Simulation summary

r²SCAN+rVV10 run on T-phase (P42/nmc) HfO2 (101) film with 6 layers of metal ions and vacuum on both sides, indexed on a 3.6 × 3.6 × 5.2 Å cell, bare, doped with 1 Ce for Hf per 45 Å² cell, dopants in the outermost cation layer (remark: not checked against measurements; the doped film is only metastable) finished: solution energy (taking up fluorite CeO2 and giving off monoclinic HfO2) = -0.811 eV per Ce, change in E_vac(dopant side) − E_vac(far side) due to doping = -0.43 eV